At the r2SCAN molecular dynamics level, the recoil ejection of CuCl from the surface of initially adsorbate-free Cu(100) slab with Cl added at an areal density of 7.9 nm⁻² (recoil of 6.533 eV along the outward normal given to the entire CuCl group with the ligands it shares with neighbours, 8 Cu–Cu, 1 Cu–Cl and 3 Cl–Cu surface bonds, Cu 1.66 Å beneath the top atom, cell area 1.01 nm², 0 K, one trajectory) shows a force on the CuCl group directed back towards the surface at 129.41 fs of 0.92 eV/Å, a force on the CuCl group directed back towards the surface at 154.88 fs of 0.95 eV/Å, a force on the CuCl group directed back towards the surface at 179.69 fs of 1.12 eV/Å, a force on the CuCl group directed back towards the surface at 212.71 fs of 0.82 eV/Å and a force on the CuCl group directed back towards the surface at 257.17 fs of 0.26 eV/Å.